Computed values

compound & space group & functional & energy of mixing from LaN and YN in the Fm-3m structure [meV/atom] \\
\hline
cubic Y3LaN4 & Pm-3m & MACE-MPA-0 (machine-learned potential) & 70.98 \\